Simulation summary

r²SCAN+rVV10 predicts that tetragonal CrPdPt2 (P4/mmm) has a DOS near EF (about ±0.2 eV) of 1.244 states/eV per atom, an average Fermi velocity of 3.059 10⁵ m/s, a near-EF spin polarization of 43.38 % and a maximum local spin moment of 3.185 μB.

HSE12s+SOC gives tetragonal ordered Ta0.5Nb1.5Se (P4mm) (ε_biax = +1.5% in the (001) plane) a DOS near EF (about ±0.2 eV) of 0.492 states/eV per atom.

HSE06 gives BaN2 (C2/c) a DOS near EF (about ±0.2 eV) of 0.403 states/eV per atom.

r²SCAN gives cubic Hf3PTa (Pm-3m) a DOS near EF (about ±0.2 eV) of 0.533 states/eV per atom.

r²SCAN+SOC predicts that ScZnAg2 (P4mm) (on the lattice of ScAuAg2) has a DOS near EF (about ±0.2 eV) of 0.584 states/eV per atom and an average Fermi velocity of 4.367 10⁵ m/s.

optB88-vdW gives hexagonal Ag2BaSn3 (P6/mmm) (remark: doubtful) a DOS near EF (about ±0.2 eV) of 0.429 states/eV per atom.

TM predicts that trigonal C4PtSi4Sn (P3m1) (ε_biax = +1% in the (11-20) plane) has a DOS near EF (about ±0.2 eV) of 0.168 states/eV per atom, a ΔE vs. the undeformed cell of 2.998 meV/atom and an average in-plane stress (tensile positive) of 3.988 GPa.

WC predicts that tetragonal CuIn2Zr (P4/mmm) (keeping the ZrAgIn2 lattice) has a DOS near EF (about ±0.2 eV) of 0.401 states/eV per atom and an average Fermi velocity of 5.540 10⁵ m/s.

AM05 gives Zr2PdAuCu2In2 (P-4m2) a DOS near EF (about ±0.2 eV) of 0.221 states/eV per atom.

LDA predicts that trigonal PdRh2 (P-3m1) has a DOS near EF (about ±0.2 eV) of 1.580 states/eV per atom and an average Fermi velocity of 3.696 10⁵ m/s.

HSE06 predicts that CuNb2Sb3 (P-4m2) (+1.5% uniaxial strain along [001]) has a DOS near EF (about ±0.2 eV) of 0.447 states/eV per atom, a ΔE vs. the undeformed cell of 3.157 meV/atom and an applied uniaxial stress (σ > 0 for tension) of 2.950 GPa.

PBEsol gives rhombohedral Ba2CuPd (R3m) a DOS near EF (about ±0.2 eV) of 0.905 states/eV per atom, an average Fermi velocity of 3.172 10⁵ m/s, a GH of 7.43 GPa, a Young's modulus (Voigt–Reuss–Hill average) of 19.75 GPa, a C11 of 48.28 GPa and a C12 of 22.39 GPa.

optB88-vdW gives orthorhombic N4V3W (Pmm2) a DOS near EF (about ±0.2 eV) of 0.335 states/eV per atom.

vdW-DF predicts that tetragonal ordered W0.75Mo0.25 (P4/mmm) has a DOS near EF (about ±0.2 eV) of 0.529 states/eV per atom and an average Fermi velocity of 5.967 10⁵ m/s.

SCAN+rVV10 gives monoclinic ordered Si0.5Ge0.375Sn0.125 (Cm) (ε_biax = -3% in the (001) plane) a DOS near EF (about ±0.2 eV) of 0.036 states/eV per atom.

PBEsol gives orthorhombic Ni5Ti (Cmmm) (-3% uniaxial deformation along [001]) a DOS near EF (about ±0.2 eV) of 1.045 states/eV per atom, a ΔE vs. the undeformed cell of 4.949 meV/atom and an applied uniaxial stress (σ > 0 for tension) of -4.709 GPa.